Calculated properties

- CuPt-ordered InGaSb2 (space group R3m): SevenNet-0 (machine-learned potential) total energy with respect to the P-4m2-ordered phase 3.500 meV atom⁻¹
- HfZr3O8 (space group I-42m): r²SCAN (remark: doubtful: it includes the strain energy of another functional's geometry) total energy with respect to the P-4m2-ordered phase -0.407 meV atom⁻¹